Simulation summary

Compound, Functional, Remark, Result
one Pd atom on free-standing monolayer 1T-PtSe2 with one Pt vacancy, r2SCAN+rVV10, "not checked against measurements; may not be converged; a much deeper state that heals the lattice may be missing; the highest hop lies on one face, not in the crossing", barrier to pass through the sheet from its deepest site 2.34 eV
reaction Rh(cyclo[CH2CHCHCHCHCH])(MeCp)* → Rh(MeCp)* + cyclo[CH2CHCHCHCHCH]* on Rh(111), rev-vdW-DF2, "this method missed its lab check; the barrier may be too low, as DFT didn't follow the whole path; the barrier may be far too high, as the path may not begin at the reactant's lowest pose", activation barrier from the adsorbed reactant 0.65 eV